Computed values

tetragonal InCuAuCo in P42/mmc | DFT (PBEsol) (remark: not the ground state; doubtful) | atomic volume 14.5 Å^3/atom